First-principles data

[r2SCAN on r2SCAN+rVV10 geometries] Ir(111) surface with a 1/4 ML (2×2) oxygen overlayer in fcc hollow sites, surface Ir atom (bonded to 9 Ir, and to Cl of the adsorbate; 1.2 Å below the adsorbate-free surface's top heavy atom) beside intact adsorbed SiH3Cl, coverage 0.98 per nm² (remark: at best metastable, as a reacted form is lower): Bader effective charge of iridium in the ground state = 0.03 e, Bader charge of Ir with the core hole (hole charge included) = -0.13 e